r2SCAN on HSE06 geometries predicts that Be substituting for Al complexed with Be substituting for Al in 2H-AlN (charge -1, spin 1/2, about Cs symmetry, nucleus: Be with 4 N at 1.77 to 1.84 Å, part of the defect, 1.77 Å from the atom with the most spin) has an isotropic ⁹Be hyperfine coupling a of 4.83 MHz, an axial ⁹Be hyperfine coupling b (A∥ = a + 2b) of -0.96 MHz, a quadrupole coupling eQVzz/h of ⁹Be of 0.25 MHz and a net spin on the atom (in its Voronoi cell) of -0.008 electrons.